First-principles data

mBJ predicts that YScCu2Te4 (space group P2/m, #10) has an E_onset (α = 10 μm⁻¹) of 1.529 eV, a reflectance R at λ = 589 nm of 37.92 %, a real refractive index (589 nm) of 3.505, an extinction coefficient κ (λ = 589 nm) of 1.513, a real refractive index (193 nm) of 1.706 and an extinction coefficient κ (λ = 193 nm) of 1.774.

DFT-r2SCAN gives double perovskite LiLa2NbO6 (remark: doubtful) a hole effective mass m_h* harmonically averaged over directions of 2.425 m_0.

DFT-r2SCAN gives BeHgCuS3 (space group Imm2, #44) a formation energy per atom of -0.49 eV per atom.

DFT-HSE06 gives In3Al4As6Sb (space group Imm2) (on the lattice of Ga3Al4As6Sb) a nearest-neighbor distance averaged over all atoms of 2.459 Å and a mean In-site bond distance (CN = 4) of 2.570 Å.

DFT-HSE06 gives ZrSe (space group P-62m, #189) a theoretical VBM–CBM gap of 0.00 eV.

DFT-r2SCAN predicts that Ba2Na2Te2Se (space group C2/m, #12) has a formation energy per atom of -1.67 eV per atom.

DFT-PBEsol gives Au2CuPbS4 (space group I-42m, #121) a DOS within ~0.2 eV of E_F of 0.616 states/eV per atom.

DFT-r2SCAN predicts that VAlO3 (space group P63/mmc, #194) (+−+− spin arrangement) has a maximum local spin moment of 1.868 Bohr magnetons and an energy with respect to the calculation started from parallel spins of 0.405 meV per V atom.

MS-PBEl gives Pd2GeSe6 (space group C2/m, #12) a DOS within ~0.2 eV of E_F of 0.222 states/eV per atom.

rSCAN gives WTiTe4 (space group Cmm2, #35) (remark: doubtful: it includes the strain energy of another functional's geometry) a formation energy per atom of -0.33 eV per atom.

vdW-DF-cx gives PdCuAuIn (space group Pmmm, #47) a DOS within ~0.2 eV of E_F of 0.358 states/eV per atom and an average electron speed at the Fermi level of 7.823 10⁵ m/s.

DFT-r2SCAN predicts that D023 Pd3In ((001) plane strained biaxially by -0.5%) has a unit-cell edge length a of 4.069 Å, a c-axis lattice parameter of 15.48 Å, a ρ_calc of 11.26 g/cm³, a nearest-neighbor distance averaged over all atoms of 2.800 Å, a min. Pd–1NN distance of 2.795 Å and a first-shell Pd bond distance (max.) of 2.877 Å.